1. CuAlO$_{2}$ (100) (Pna2$_{1}$): r2SCAN surface energy σ 1.2 J/m²
2. La$_{3}$Sc$_{5}$O$_{12}$ (100) (Ia$\bar{3}$d): r2SCAN surface energy σ 1.3 J/m²
3. Al$_{2}$Ti$_{4}$N$_{3}$ (01$\bar{1}$3) (P$\bar{3}$m1): r2SCAN surface energy σ 1.4 J/m²
4. Co$_{7}$Al (331) (Fm$\bar{3}$m): r2SCAN surface energy σ 2.6 J/m²
5. Mg$_{17}$Ga$_{12}$ (411) (I$\bar{4}$3m): r2SCAN surface energy σ 0.7 J/m²
6. Cs$_{4}$(NH$_{2}$)$_{2}$S (201) (P4/mbm): r2SCAN+rVV10 surface energy σ 0.1 J/m²
7. Ni$_{4}$Ta$_{2}$O$_{9}$ (10$\bar{1}$0) (P$\bar{3}$c1): r2SCAN surface energy σ 1.2 J/m²
8. Mn5As3 (Imm2), (011) surface: r2SCAN surface energy σ 0.8 J/m²
9. Sr$_{2}$NiO$_{4}$ (012) (Pnma): r2SCAN (remark: perhaps lowered by a distortion) surface energy σ 0.8 J/m²
10. InTi$_{4}$N$_{3}$ (0001) (P6$_{3}$/mmc): r2SCAN surface energy σ 1.8 J/m²
11. half-Heusler MnNiSb (F-43m), (111) surface: r2SCAN surface energy σ 1.4 J/m²
12. YPd$_{2}$Si (111) (Pnma): PBEsol surface energy σ 1.6 J/m²